Relaxed structures from a DFT study of Co on Ga's site at the perfect basal screw dislocation in GaN (P63mc)

They can include metastable forms and reference structures, such as a clean host or a free molecule. Learned potentials proposed many of the starting structures, and made any amorphous part.

The defect in the perfect supercell (CoGa287N288, charge +2, net moment 4.1 μB), relaxed in r2SCAN:
576
Lattice="16.5425 -15.5511 0 16.5425 15.5511 0 0 0 12.7345" pbc="T T T"
N 18.38 -13.655 0
Ga 14.698 -12.959 0.001
N 14.705 -11.013 0
N 20.214 -11.023 0
Ga 12.864 -10.371 0
Ga 18.38 -10.37 0
N 12.869 -8.42 0.001
N 18.381 -8.424 0
N 23.893 -8.421 0
Ga 9.193 -7.781 0.001
Ga 14.706 -7.781 0.001
Ga 20.219 -7.779 0
N 9.192 -5.828 0
N 14.706 -5.829 0
N 20.218 -5.829 0
N 25.731 -5.828 0
Ga 7.356 -5.191 -0.001
Ga 12.868 -5.189 -0.001
Ga 18.381 -5.187 -0.001
Ga 23.893 -5.189 0
N 7.353 -3.236 0
N 12.868 -3.236 0
N 18.381 -3.235 0
N 23.894 -3.236 0.001
N 29.408 -3.236 0.001
Ga 3.673 -2.62 0
Ga 9.194 -2.599 0
Ga 14.706 -2.596 0
Ga 20.219 -2.596 0.001
Ga 25.731 -2.598 0.001
N 3.641 -0.633 0
N 9.188 -0.645 -0.001
N 14.705 -0.643 0
N 20.219 -0.643 0
N 25.733 -0.645 0.001
N 31.247 -0.647 0
Co 1.837 -0.007 0.001
Ga 7.355 -0.004 -0.001
Ga 12.867 -0.005 -0.001
Ga 18.381 -0.003 -0.001
Ga 23.894 -0.005 0
Ga 29.399 -0.005 0
N 7.351 1.947 0
N 12.866 1.948 0
N 18.381 1.95 0
N 23.895 1.948 0.001
N 29.41 1.946 0.001
Ga 3.699 2.586 0
Ga 9.194 2.587 0
Ga 14.705 2.587 0
Ga 20.219 2.588 0.001
Ga 25.732 2.587 0.001
N 9.189 4.539 -0.001
N 14.704 4.541 0
N 20.219 4.542 0
N 25.734 4.54 0
Ga 7.353 5.18 -0.001
Ga 12.866 5.179 -0.001
Ga 18.381 5.179 -0.001
Ga 23.895 5.179 0
N 12.866 7.133 0
N 18.381 7.135 0
N 23.896 7.133 0
Ga 9.189 7.77 0
Ga 14.703 7.769 0.001
Ga 20.221 7.767 0.001
N 14.704 9.727 0
N 20.22 9.725 0
Ga 18.381 10.346 0
Ga 12.862 10.36 0
N 18.381 12.308 0
Ga 14.698 12.949 0.001
N 15.624 -13.606 1.591
Ga 17.45 -12.966 1.612
N 11.949 -11.012 1.592
N 17.464 -11.024 1.588
Ga 15.621 -10.372 1.591
Ga 21.138 -10.372 1.593
N 10.111 -8.42 1.592
N 15.626 -8.423 1.592
N 21.136 -8.423 1.591
Ga 11.949 -7.78 1.593
Ga 17.462 -7.779 1.592
Ga 22.975 -7.781 1.592
N 6.434 -5.826 1.592
N 11.949 -5.828 1.592
N 17.462 -5.829 1.591
N 22.974 -5.829 1.592
Ga 10.112 -5.19 1.591
Ga 15.624 -5.188 1.591
Ga 21.137 -5.188 1.591
Ga 26.649 -5.19 1.592
N 4.593 -3.23 1.59
N 10.11 -3.236 1.591
N 15.624 -3.236 1.592
N 21.137 -3.236 1.592
N 26.651 -3.237 1.592
Ga 6.438 -2.601 1.591
Ga 11.95 -2.597 1.592
Ga 17.462 -2.595 1.593
Ga 22.975 -2.597 1.593
Ga 28.487 -2.599 1.593
N 0.936 -0.633 1.563
N 6.425 -0.645 1.587
N 11.947 -0.644 1.591
N 17.462 -0.643 1.592
N 22.976 -0.644 1.592
N 28.491 -0.646 1.592
Ga 4.6 0.001 1.61
Ga 10.111 -0.006 1.591
Ga 15.624 -0.004 1.591
Ga 21.137 -0.004 1.591
Ga 26.649 -0.006 1.592
Ga 32.147 0.001 1.586
N 4.593 1.945 1.592
N 10.108 1.947 1.591
N 15.623 1.949 1.592
N 21.138 1.949 1.592
N 26.653 1.947 1.592
Ga 6.441 2.589 1.592
Ga 11.948 2.587 1.592
Ga 17.462 2.588 1.592
Ga 22.976 2.587 1.593
Ga 28.488 2.587 1.593
N 6.431 4.538 1.591
N 11.946 4.54 1.591
N 17.462 4.542 1.592
N 22.977 4.541 1.592
Ga 10.109 5.178 1.591
Ga 15.623 5.179 1.591
Ga 21.139 5.179 1.592
Ga 26.652 5.179 1.592
N 10.108 7.131 1.592
N 15.623 7.134 1.592
N 21.139 7.133 1.592
Ga 11.946 7.769 1.593
Ga 17.461 7.767 1.593
Ga 22.978 7.769 1.593
N 11.946 9.723 1.592
N 17.461 9.725 1.593
Ga 15.621 10.357 1.592
Ga 21.14 10.357 1.592
N 15.626 12.321 1.591
Ga 17.463 12.931 1.589
N 18.382 -13.607 3.184
Ga 14.7 -12.962 3.19
N 14.707 -11.014 3.183
N 20.218 -11.013 3.184
Ga 12.866 -10.372 3.184
Ga 18.382 -10.372 3.185
N 12.868 -8.421 3.184
N 18.38 -8.423 3.183
N 23.893 -8.421 3.183
Ga 9.192 -7.781 3.185
Ga 14.706 -7.78 3.185
Ga 20.218 -7.78 3.184
N 9.192 -5.828 3.183
N 14.706 -5.829 3.183
N 20.218 -5.829 3.183
N 25.731 -5.828 3.184
Ga 7.355 -5.191 3.184
Ga 12.868 -5.189 3.183
Ga 18.381 -5.188 3.183
Ga 23.893 -5.189 3.183
N 7.352 -3.236 3.183
N 12.867 -3.236 3.183
N 18.381 -3.236 3.184
N 23.894 -3.236 3.184
N 29.41 -3.236 3.184
Ga 3.679 -2.603 3.188
Ga 9.193 -2.599 3.183
Ga 14.706 -2.596 3.184
Ga 20.219 -2.596 3.185
Ga 25.731 -2.598 3.185
N 3.676 -0.647 3.184
N 9.188 -0.645 3.181
N 14.705 -0.643 3.183
N 20.219 -0.643 3.184
N 25.733 -0.645 3.184
N 31.255 -0.645 3.18
Ga 1.852 0.001 3.197
Ga 7.354 -0.006 3.185
Ga 12.867 -0.005 3.182
Ga 18.38 -0.004 3.183
Ga 23.894 -0.005 3.184
Ga 29.406 -0.006 3.183
N 7.35 1.945 3.183
N 12.866 1.948 3.183
N 18.381 1.949 3.184
N 23.895 1.948 3.184
N 29.41 1.946 3.183
Ga 3.679 2.592 3.188
Ga 9.192 2.587 3.184
Ga 14.705 2.587 3.184
Ga 20.219 2.588 3.185
Ga 25.732 2.587 3.185
N 9.188 4.538 3.183
N 14.704 4.541 3.183
N 20.219 4.542 3.184
N 25.734 4.539 3.184
Ga 7.352 5.179 3.184
Ga 12.865 5.178 3.183
Ga 18.381 5.179 3.183
Ga 23.896 5.178 3.184
N 12.865 7.132 3.184
N 18.381 7.134 3.184
N 23.896 7.132 3.184
Ga 9.189 7.77 3.184
Ga 14.703 7.769 3.185
Ga 20.22 7.769 3.185
N 14.704 9.725 3.183
N 20.219 9.727 3.183
Ga 12.863 10.36 3.184
Ga 18.381 10.357 3.184
N 18.381 12.321 3.181
Ga 14.702 12.95 3.187
N 15.624 -13.605 4.776
Ga 17.458 -12.962 4.781
N 11.949 -11.013 4.776
N 17.462 -11.014 4.775
Ga 15.623 -10.371 4.776
Ga 21.139 -10.37 4.777
N 10.111 -8.42 4.776
N 15.625 -8.421 4.776
N 21.136 -8.421 4.775
Ga 11.949 -7.781 4.776
Ga 17.462 -7.78 4.776
Ga 22.975 -7.78 4.776
N 6.435 -5.827 4.775
N 11.949 -5.828 4.775
N 17.462 -5.829 4.775
N 22.975 -5.828 4.775
Ga 10.112 -5.19 4.775
Ga 15.624 -5.188 4.775
Ga 21.137 -5.188 4.775
Ga 26.65 -5.19 4.775
N 4.596 -3.237 4.776
N 10.11 -3.236 4.775
N 15.624 -3.236 4.775
N 21.137 -3.236 4.776
N 26.652 -3.236 4.776
Ga 6.437 -2.6 4.776
Ga 11.949 -2.597 4.776
Ga 17.462 -2.596 4.776
Ga 22.975 -2.597 4.777
Ga 28.488 -2.599 4.777
N 0.919 -0.646 4.77
N 6.432 -0.646 4.774
N 11.947 -0.644 4.774
N 17.462 -0.643 4.775
N 22.976 -0.644 4.776
N 28.494 -0.645 4.775
Ga 4.601 -0.005 4.781
Ga 10.11 -0.006 4.774
Ga 15.623 -0.004 4.775
Ga 21.138 -0.004 4.775
Ga 26.651 -0.006 4.775
Ga 32.164 -0.005 4.777
N 4.594 1.945 4.775
N 10.108 1.947 4.775
N 15.623 1.949 4.775
N 21.138 1.949 4.776
N 26.653 1.947 4.776
Ga 6.436 2.588 4.776
Ga 11.948 2.587 4.775
Ga 17.462 2.588 4.776
Ga 22.976 2.587 4.777
Ga 28.489 2.586 4.777
N 6.432 4.538 4.775
N 11.946 4.54 4.775
N 17.461 4.542 4.775
N 22.977 4.54 4.776
Ga 10.109 5.178 4.775
Ga 15.623 5.179 4.775
Ga 21.139 5.179 4.775
Ga 26.652 5.178 4.775
N 10.108 7.131 4.775
N 15.623 7.133 4.775
N 21.139 7.133 4.776
Ga 11.946 7.769 4.776
Ga 17.461 7.769 4.776
Ga 22.978 7.769 4.776
N 11.946 9.723 4.775
N 17.462 9.726 4.775
Ga 15.621 10.36 4.776
Ga 21.141 10.359 4.776
N 15.623 12.315 4.776
Ga 17.459 12.949 4.777
N 18.381 -13.607 6.367
Ga 14.702 -12.963 6.368
N 14.706 -11.013 6.367
N 20.218 -11.013 6.367
Ga 12.866 -10.372 6.367
Ga 18.382 -10.37 6.367
N 12.868 -8.421 6.368
N 18.381 -8.421 6.367
N 23.893 -8.42 6.367
Ga 9.193 -7.782 6.368
Ga 14.705 -7.78 6.368
Ga 20.219 -7.779 6.368
N 9.192 -5.828 6.367
N 14.706 -5.828 6.367
N 20.218 -5.828 6.367
N 25.732 -5.828 6.367
Ga 7.355 -5.191 6.367
Ga 12.868 -5.189 6.367
Ga 18.381 -5.188 6.367
Ga 23.893 -5.189 6.367
N 7.353 -3.237 6.367
N 12.867 -3.236 6.367
N 18.381 -3.236 6.367
N 23.894 -3.236 6.368
N 29.409 -3.237 6.368
Ga 3.678 -2.601 6.367
Ga 9.193 -2.599 6.367
Ga 14.705 -2.596 6.368
Ga 20.219 -2.596 6.368
Ga 25.732 -2.598 6.368
N 3.675 -0.646 6.367
N 9.19 -0.645 6.367
N 14.704 -0.644 6.367
N 20.219 -0.643 6.367
N 25.735 -0.645 6.368
N 31.25 -0.646 6.367
Ga 1.841 -0.006 6.367
Ga 7.356 -0.006 6.366
Ga 12.866 -0.005 6.366
Ga 18.381 -0.004 6.367
Ga 23.895 -0.005 6.367
Ga 29.408 -0.006 6.367
N 7.351 1.946 6.367
N 12.866 1.948 6.367
N 18.381 1.949 6.367
N 23.896 1.948 6.368
N 29.41 1.946 6.368
Ga 3.678 2.588 6.367
Ga 9.191 2.586 6.367
Ga 14.704 2.587 6.367
Ga 20.219 2.588 6.368
Ga 25.733 2.586 6.368
N 9.189 4.538 6.367
N 14.704 4.541 6.367
N 20.219 4.542 6.367
N 25.735 4.539 6.368
Ga 7.353 5.179 6.367
Ga 12.865 5.178 6.366
Ga 18.381 5.179 6.367
Ga 23.896 5.178 6.367
N 12.865 7.132 6.367
N 18.381 7.134 6.367
N 23.896 7.132 6.368
Ga 9.189 7.77 6.368
Ga 14.703 7.769 6.368
Ga 20.22 7.769 6.368
N 14.704 9.724 6.367
N 20.219 9.724 6.367
Ga 12.864 10.36 6.367
Ga 18.381 10.36 6.367
N 18.381 12.316 6.367
Ga 14.702 12.951 6.368
N 15.624 -13.605 7.96
Ga 17.458 -12.962 7.954
N 11.949 -11.013 7.96
N 17.462 -11.014 7.96
Ga 15.623 -10.371 7.958
Ga 21.139 -10.37 7.957
N 10.111 -8.42 7.96
N 15.625 -8.421 7.96
N 21.136 -8.421 7.96
Ga 11.949 -7.781 7.96
Ga 17.462 -7.78 7.96
Ga 22.975 -7.78 7.959
N 6.435 -5.827 7.959
N 11.949 -5.828 7.959
N 17.462 -5.829 7.959
N 22.975 -5.828 7.959
Ga 10.112 -5.19 7.958
Ga 15.624 -5.188 7.959
Ga 21.137 -5.188 7.959
Ga 26.65 -5.19 7.959
N 4.596 -3.236 7.959
N 10.11 -3.236 7.959
N 15.624 -3.236 7.959
N 21.137 -3.236 7.96
N 26.652 -3.236 7.96
Ga 6.437 -2.6 7.958
Ga 11.949 -2.597 7.959
Ga 17.462 -2.596 7.96
Ga 22.975 -2.597 7.96
Ga 28.488 -2.599 7.96
N 0.919 -0.646 7.965
N 6.432 -0.646 7.959
N 11.947 -0.644 7.959
N 17.462 -0.643 7.959
N 22.976 -0.644 7.959
N 28.494 -0.645 7.96
Ga 4.601 -0.005 7.953
Ga 10.11 -0.006 7.958
Ga 15.623 -0.004 7.958
Ga 21.138 -0.004 7.958
Ga 26.651 -0.006 7.96
Ga 32.164 -0.005 7.958
N 4.594 1.945 7.959
N 10.108 1.947 7.959
N 15.623 1.949 7.959
N 21.138 1.949 7.959
N 26.653 1.947 7.96
Ga 6.436 2.588 7.958
Ga 11.948 2.587 7.959
Ga 17.462 2.588 7.96
Ga 22.976 2.587 7.96
Ga 28.489 2.586 7.959
N 6.432 4.538 7.959
N 11.946 4.54 7.959
N 17.461 4.542 7.959
N 22.977 4.54 7.959
Ga 10.109 5.178 7.958
Ga 15.623 5.179 7.958
Ga 21.139 5.179 7.959
Ga 26.652 5.178 7.959
N 10.108 7.131 7.959
N 15.623 7.133 7.959
N 21.139 7.133 7.96
Ga 11.946 7.769 7.959
Ga 17.461 7.769 7.959
Ga 22.978 7.769 7.96
N 11.946 9.723 7.959
N 17.462 9.726 7.959
Ga 15.621 10.36 7.958
Ga 21.141 10.359 7.957
N 15.624 12.315 7.96
Ga 17.459 12.949 7.958
Ga 14.7 -12.962 9.546
Ga 18.382 -10.372 9.549
Ga 7.355 -5.191 9.55
Ga 3.679 -2.603 9.547
Ga 1.852 0.001 9.538
Ga 7.354 -0.006 9.548
Ga 12.867 -0.005 9.55
Ga 3.679 2.592 9.546
Ga 7.353 5.179 9.549
Ga 12.865 5.178 9.55
Ga 18.381 5.179 9.55
Ga 18.381 10.357 9.55
Ga 14.702 12.95 9.549
N 18.382 -13.606 9.551
N 14.707 -11.014 9.552
N 20.218 -11.013 9.55
Ga 12.866 -10.372 9.551
N 12.868 -8.421 9.552
N 18.38 -8.423 9.552
N 23.893 -8.421 9.551
Ga 9.192 -7.781 9.552
Ga 14.706 -7.78 9.551
Ga 20.219 -7.78 9.552
N 9.192 -5.828 9.551
N 14.706 -5.829 9.551
N 20.218 -5.829 9.551
N 25.731 -5.828 9.551
Ga 12.868 -5.189 9.55
Ga 18.381 -5.188 9.55
Ga 23.893 -5.189 9.55
N 7.352 -3.236 9.552
N 12.867 -3.236 9.551
N 18.381 -3.236 9.551
N 23.894 -3.236 9.552
N 29.41 -3.236 9.552
Ga 9.193 -2.599 9.551
Ga 14.706 -2.596 9.551
Ga 20.219 -2.596 9.552
Ga 25.731 -2.598 9.552
N 3.675 -0.647 9.55
N 9.188 -0.645 9.552
N 14.705 -0.643 9.55
N 20.219 -0.643 9.551
N 25.733 -0.645 9.551
N 31.255 -0.645 9.555
Ga 18.381 -0.004 9.55
Ga 23.894 -0.005 9.551
Ga 29.406 -0.006 9.552
N 7.35 1.945 9.551
N 12.866 1.948 9.55
N 18.381 1.95 9.551
N 23.895 1.948 9.552
N 29.411 1.946 9.553
Ga 9.192 2.587 9.551
Ga 14.705 2.587 9.551
Ga 20.219 2.588 9.552
Ga 25.732 2.587 9.552
N 9.188 4.538 9.551
N 14.704 4.541 9.55
N 20.219 4.542 9.551
N 25.734 4.539 9.551
Ga 23.896 5.178 9.551
N 12.865 7.132 9.551
N 18.381 7.134 9.551
N 23.896 7.132 9.551
Ga 9.189 7.77 9.551
Ga 14.703 7.769 9.551
Ga 20.22 7.769 9.551
N 14.704 9.725 9.551
N 20.219 9.727 9.551
Ga 12.863 10.36 9.55
N 18.381 12.321 9.553
N 15.624 -13.606 11.144
Ga 17.45 -12.966 11.123
N 11.949 -11.012 11.143
N 17.464 -11.023 11.146
Ga 15.621 -10.372 11.143
Ga 21.138 -10.372 11.14
N 10.111 -8.42 11.143
N 15.626 -8.423 11.143
N 21.136 -8.423 11.144
Ga 11.949 -7.78 11.143
Ga 17.462 -7.779 11.143
Ga 22.975 -7.781 11.143
N 6.434 -5.826 11.143
N 11.949 -5.828 11.143
N 17.462 -5.829 11.143
N 22.974 -5.829 11.143
Ga 10.112 -5.19 11.142
Ga 15.624 -5.188 11.142
Ga 21.137 -5.188 11.142
Ga 26.649 -5.19 11.142
N 4.593 -3.23 11.144
N 10.11 -3.236 11.143
N 15.624 -3.236 11.143
N 21.137 -3.236 11.143
N 26.651 -3.237 11.143
Ga 6.438 -2.601 11.143
Ga 11.95 -2.597 11.143
Ga 17.462 -2.595 11.143
Ga 22.975 -2.597 11.144
Ga 28.487 -2.599 11.143
N 6.425 -0.645 11.146
N 11.947 -0.644 11.142
N 17.462 -0.643 11.142
N 22.976 -0.644 11.143
N 28.491 -0.646 11.143
Ga 4.599 0.001 11.124
Ga 10.111 -0.006 11.142
Ga 15.624 -0.004 11.142
Ga 21.137 -0.004 11.142
Ga 26.649 -0.006 11.143
Ga 32.147 0.001 11.148
N 4.593 1.945 11.142
N 10.109 1.947 11.142
N 15.623 1.949 11.143
N 21.138 1.949 11.143
N 26.653 1.947 11.144
Ga 6.441 2.589 11.142
Ga 11.948 2.587 11.143
Ga 17.462 2.588 11.143
Ga 22.976 2.587 11.144
Ga 28.488 2.587 11.143
N 6.431 4.538 11.143
N 11.946 4.54 11.142
N 17.462 4.542 11.142
N 22.977 4.541 11.143
Ga 10.109 5.178 11.142
Ga 15.623 5.179 11.142
Ga 21.139 5.179 11.142
Ga 26.652 5.179 11.143
N 10.108 7.131 11.143
N 15.623 7.134 11.143
N 21.139 7.134 11.143
Ga 11.946 7.769 11.143
Ga 17.461 7.767 11.142
Ga 22.978 7.769 11.143
N 11.946 9.723 11.143
N 17.461 9.725 11.142
Ga 15.621 10.357 11.142
Ga 21.14 10.358 11.142
N 15.626 12.321 11.144
Ga 17.463 12.931 11.147
N 0.936 -0.633 11.172
